Calculated properties

Compound  Case  Functional  Remark  Total electron-impact ionization cross section Q_ion(50 eV) [Å²]  Total electron-impact ionization cross section Q_ion(70 eV) [Å²]  Total electron-impact ionization cross section Q_ion(100 eV) [Å²]  Total electron-impact ionization cross section Q_ion(200 eV) [Å²]  Total electron-impact ionization cross section Q_ion(500 eV) [Å²]  Total electron-impact ionization cross section Q_ion(1000 eV) [Å²]
gaseous MoCp2Cl  name: chlorobis(cyclopentadienyl)molybdenum  binary-encounter-Bethe (BEB) theory on Hartree-Fock orbitals with an ωB97M-V threshold  not checked against measurements; its ionization threshold is unsure; Hartree-Fock's electronic state may differ from DFT's  28.3  29.8  28.9  22.8  13.3  8.06
gaseous Co(acac)3  name: tris(acetylacetonato)cobalt  binary-encounter-Bethe (BEB) theory on Hartree-Fock orbitals with an ωB97M-V threshold  not checked against measurements; Hartree-Fock's electronic state may differ from DFT's  40.1  43.9  44.0  36.6  22.3  13.8
gaseous CdMe  name: methylcadmium  binary-encounter-Bethe (BEB) theory on Hartree-Fock orbitals with an ωB97M-V threshold  not checked against measurements  7.61  7.88  7.60  6.13  3.72  2.30
gaseous Ga(NH3)  name: amminegallium  binary-encounter-Bethe (BEB) theory on Hartree-Fock orbitals with an ωB97M-V threshold  not checked against measurements  8.04  7.89  7.30  5.60  3.36  2.10
gaseous BMe2(PH3)  name: dimethyl(phosphine)boron  binary-encounter-Bethe (BEB) theory on Hartree-Fock orbitals with an ωB97M-V threshold  not checked against measurements  13.0  13.3  12.6  9.59  5.44  3.25
gaseous NbMe3  name: trimethylniobium  binary-encounter-Bethe (BEB) theory on Hartree-Fock orbitals with an ωB97M-V threshold  not checked against measurements; Hartree-Fock's electronic state may differ from DFT's  14.3  14.9  14.3  11.1  6.42  3.87
gaseous SnBr  name: tin monobromide  binary-encounter-Bethe (BEB) theory on Hartree-Fock orbitals with an ωB97M-V threshold  not checked against measurements  9.09  8.77  7.90  5.62  3.04  1.78
gaseous MnCl(CO)2  name: dicarbonylchloromanganese  binary-encounter-Bethe (BEB) theory on Hartree-Fock orbitals with an ωB97M-V threshold  not checked against measurements; Hartree-Fock's electronic state may differ from DFT's  10.0  10.9  11.0  9.35  5.85  3.65
gaseous AlMe(OiPr)  name: isopropoxo(methyl)aluminium  binary-encounter-Bethe (BEB) theory on Hartree-Fock orbitals with an ωB97M-V threshold  not checked against measurements  14.7  15.5  15.0  11.9  6.92  4.18
gaseous Fe(CO)3(SMe2)  name: tricarbonyl(dimethyl sulfide)iron  binary-encounter-Bethe (BEB) theory on Hartree-Fock orbitals with an ωB97M-V threshold  not checked against measurements; Hartree-Fock's electronic state may differ from DFT's; a ground state's spin is unsure  16.8  18.6  18.9  16.1  10.0  6.26
gaseous AlH(AsH3)  name: (arsine)hydridoaluminium  binary-encounter-Bethe (BEB) theory on Hartree-Fock orbitals with an ωB97M-V threshold  not checked against measurements  10.2  9.74  8.72  6.16  3.31  1.93
gaseous Al(iPr)2  name: diisopropylaluminium  binary-encounter-Bethe (BEB) theory on Hartree-Fock orbitals with an ωB97M-V threshold  not checked against measurements  19.4  20.1  19.3  14.9  8.54  5.13
gaseous Ta(NtBu)(NEtMe)2  name: (tert-butylimido)bis(ethylmethylamido)tantalum  binary-encounter-Bethe (BEB) theory on Hartree-Fock orbitals with an ωB97M-V threshold  not checked against measurements; Hartree-Fock's electronic state may differ from DFT's  35.7  38.0  37.0  29.4  17.3  10.5